Computed values

compound	symmetry	case	theory	result
Mg2SnO4 (magnesium tin oxide)	P4122, No. 91	temperature: 300, bands: hse06, carriers: electrons, doping: 19	AMSET (r2SCAN's bands fitted to HSE06's, with spin-orbit coupling)	AMSET thermopower at n = 10¹⁹ cm⁻³ and T = 300 K -145 μV K⁻¹; n-type PF_max at room temperature calculated with AMSET 3.8 μW/(cm K²); maximum figure of merit zT under electron doping at room temperature using an assumed lattice thermal conductivity 0.10
sulvanite NbCu3Se4	P-43m, No. 215	-	AMSET (r2SCAN's bands fitted to HSE06's, with spin-orbit coupling)	AMSET thermopower at n = 10¹⁹ cm⁻³ and T = 300 K -442 μV K⁻¹; σ (AMSET, ne = 10¹⁹ cm⁻³, T = 300 K) 69 S/cm; polar optical phonon scattering rate of electrons in the pure crystal at room temperature 8.1 per ps; Fröhlich scattering fraction for electrons in the impurity-free crystal at room temperature 65 %